Calculated properties

magnesium zinc selenide MgZn3Se4 (P-4m2), at the lattice parameters of CdZn3Se4
functional: HSE06
calculated minimum direct energy gap: 2.479 eV

Mn-Cr-Co compound Mn14CrCo (P4/mmm), under an applied pressure of 16 GPa
functional: PBEsol
density of states within about 0.4 eV of the Fermi energy: 1.348 states/eV per atom